Calculated properties

1. V_O–2F complex near the interface of m-HfO2(001) on a-SiO2, at a depth of 0.2 Å in monoclinic HfO2 from interface 1: r2SCAN (remark: one site in one model; one charge is only metastable; includes a wider rearrangement of the stack; the same calculation in HSE06 missed its lab check) 0/-1 transition energy with respect to the valence-band top of monoclinic HfO2 4.60 eV